Simulation summary

crystal & space group & system & theory & remark & result \\
\hline
bare Ag(111) & - & ordered monolayer of the phosphonic acid C11H25O3P (R-PO(OH)2 → RPO3H* + ½ H2, R = undecyl), 4.63 molecules per nm², 1 per cell & BEEF-vdW on rev-vdW-DF2 geometries & not checked against measurements & ΔE_rxn per molecule (vs uncoated surface + gas, negative if favourable) -1.25 eV; bare-surface work function Φ0 4.65 eV \\
niobium(III) nitride & P6̄m2 & vacancy-mediated migration of Cd, at a N lattice site with a paired N vacancy, rich limits bounded by the pure elements or by spontaneously forming vacancies, no competing compounds included & PBEsol on r2SCAN geometries & the same calculation in r2SCAN missed its lab check; an upper bound; a structure wasn't relaxed in its final electronic state; diffusion in real samples may be far faster & Nb-rich activation energy for diffusion via equilibrium vacancies 3.99 eV; N-rich activation energy for diffusion via equilibrium vacancies 6.65 eV \\